Ca₂Sb₂O₂Se₃ (C2/m, #12)
functional: LDA
ΔHf: -1.7 eV/atom

Rh₄Cu (I4/m, #87)
functional: MACE-MPA-0 (machine-learned potential)
elastic stiffness c44: 135.7 GPa
Voigt-Reuss-Hill Poisson ratio ν_VRH: 0.308
longitudinal wave velocity of the polycrystalline aggregate: 5.705 km/s
speed of sound (shear waves, polycrystal): 3.007 km/s
Debye temperature (elastic): 418.5 K

Pb₇SeTe₆ (P1̄, #2), Se_Te⁰ center (site 2 of 3), 28-site supercell, all Δμ = 0 relative to the elemental phases
functional: r2SCAN
energy of formation: -0.3 eV

SnSi₃C₂Ge₂ (Fmm2, #42)
functional: PBEsol
bulk modulus K: 100 GPa

Ca₂RuGa₃(101̄0) (P6₃/mmc, #194), film thickness 9.5 Å
functional: HSE06
electronic DOS in a window of about ±0.2 eV centered on the Fermi energy: 0.448 states/eV per atom

Mg3Y3Zn2Al (P31m)
functional: r2SCAN
electronic DOS in a window of about ±0.4 eV centered on the Fermi energy: 0.583 states/eV per atom

Hg₂ZnS₃(010) (Cmc2₁, #36), film thickness 3.5 Å
functional: r²SCAN+D3(BJ)+SOC
ionization energy: 5.7 eV

BaSr₂Sc₂O₆(101) (I4/mmm, #139), film thickness 4.0 Å
functional: HSEsol
computed minimum vertical band gap: 4.376 eV

BaAuZnIn (R3m, #160)
functional: r²SCAN+SOC
electronic DOS in a window of about ±0.4 eV centered on the Fermi energy: 0.631 states/eV per atom

AlB2-type YSi₂, Mg_Si center, 1 of 16 replaced
functional: HSE06
electronic DOS in a window of about ±0.4 eV centered on the Fermi energy: 0.409 states/eV per atom

MnAu2Ga (Fm-3m)
functional: r2SCAN
a: 6.408 Å

Ir2BiO6 (P-31m)
functional: PBEsol
remark: not the ground state
speed of sound (shear waves, polycrystal): 2.358 km/s
Debye temperature (elastic): 337.2 K

Nb₄InGaC₂ (P6̄m2, #187)
functional: v2-sregTM
electronic DOS in a window of about ±0.4 eV centered on the Fermi energy: 0.416 states/eV per atom

Cd₅ZnTe₆ (Pm, #6), Hᵢ⁰ center, 24 atoms/cell
functional: optB88-vdW
computed largest gap near EF: 0.365 eV
computed energy separation between the highest filled and lowest empty states: 0.000 eV

Pd₇Ag₆(101̄1) (R3̄m, #166), film thickness 8.8 Å
functional: HSE06
work function: 4.5 eV

RhAgF₆ (R3̄, #148), Au_Ag center, 1 of 4 replaced
functional: MS-B86bl
remark: doubtful: the run may have ended in a false, metastable or unconverged electronic or spin state
electronic DOS in a window of about ±0.4 eV centered on the Fermi energy: 0.643 states/eV per atom
spin polarization near the Fermi level: -21.23 %
net spin magnetic moment per cell: 3.314 Bohr magnetons
maximum site-projected spin moment: 0.586 Bohr magnetons

BaCaBiBr (R-3m), neutral Ca vacancy, 32-atom cell
functional: r²SCAN+D4
computed largest gap near EF: 1.571 eV
computed energy separation between the highest filled and lowest empty states: 0.147 eV

ScTi₂PtN (I4/mcm, #140)
functional: MS-B86bl
electronic DOS in a window of about ±0.4 eV centered on the Fermi energy: 0.522 states/eV per atom

SrBe₂P₂(100) (I4/mmm, #139), film thickness 9.1 Å
functional: HSE06
mean NN distance: 2.323 Å
vertical distance between the film's topmost and bottommost nuclei: 7.506 Å
minimum interatomic distance: 2.077 Å

HfZr5O6 (P-62m)
functional: optB86b-vdW
remark: doubtful: it includes the strain energy of another functional's geometry
ΔHf: -2.9 eV/atom

Mg₂YAu(001) (Cmcm, #63), film thickness 12.0 Å
functional: HSE06
work function: 3.2 eV

Ir₃Co(100) (I4/mmm, #139), film thickness 3.7 Å
functional: HSE06
remark: doubtful
work function: 5.2 eV

Ba₂Zn₂GeSn (P6̄m2, #187), Ga_Sn center, 1 of 4 replaced
functional: LDA
remark: doubtful: the average over energy may be far from the value at the Fermi level itself, and can even change the other way
electronic DOS in a window of about ±0.4 eV centered on the Fermi energy: 0.452 states/eV per atom

Sr₃ZrFe₂O₉ (P3̄m1, #164), Mn_Fe center, 1 of 6 replaced
functional: r2SCAN
a: 5.552 Å
unit-cell parameter c: 6.834 Å
average nearest-neighbor distance at the 6-coordinate dopant site: 1.912 Å
per-atom volume change ΔV/V0: -0.047 %